| crystal | space group | theory | result |
|---|---|---|---|
| ordered Cd₀.₂₅Mg₀.₇₅S₀.₅Te₀.₅ | No. 160 | SevenNet-0 (machine-learned potential) | lowest optical phonon at the zone centre (negative if imaginary) 28.48 cm⁻¹ |
| In₂ScPd₃ | No. 123 | r²SCAN | lowest optical phonon at the zone centre (negative if imaginary) 68.02 cm⁻¹ |
| Cs₂NbO₃F | No. 107 | GGA-PBEsol | lowest optical phonon at the zone centre (negative if imaginary) -138.5 cm⁻¹; mean electronic relative permittivity 4.123; long-wavelength refractive index (mean over directions) 2.031; birefringence (extraordinary less ordinary index) -0.313 |
| PbZn₃S₂Se₂ | No. 35 | GGA-PBEsol | lowest optical phonon at the zone centre (negative if imaginary) 34.70 cm⁻¹; mean electronic relative permittivity 8.332; long-wavelength refractive index (mean over directions) 2.887 |
| LaSc₃Se₆ | No. 44 | MACE-MPA-0+D3(BJ) (machine-learned potential) | lowest optical phonon at the zone centre (negative if imaginary) -45.51 cm⁻¹ |
| La4BiAs2Te | P2/m | GGA-PBEsol | lowest optical phonon at the zone centre (negative if imaginary) 62.35 cm⁻¹ |
| VMnGa | No. 107 | MACE-MPA-0 (machine-learned potential) | lowest optical phonon at the zone centre (negative if imaginary) 133.0 cm⁻¹ |
| CuHgInTe₃ | No. 8 | MACE-MPA-0 (machine-learned potential) | lowest optical phonon at the zone centre (negative if imaginary) 32.86 cm⁻¹ |
| barium acetylide | No. 12 | GGA-PBEsol | lowest optical phonon at the zone centre (negative if imaginary) 166.8 cm⁻¹; mean electronic relative permittivity 3.719; long-wavelength refractive index (mean over directions) 1.929 |
| Ta4WC4 | I4/m | MACE-MPA-0 (machine-learned potential) | lowest optical phonon at the zone centre (negative if imaginary) 62.92 cm⁻¹ |
| Ru₃Ge | No. 225 | GAM | lowest optical phonon at the zone centre (negative if imaginary) 197.0 cm⁻¹ |
| HfMnCoSn | No. 216 | HISS | lowest optical phonon at the zone centre (negative if imaginary) 182.4 cm⁻¹ |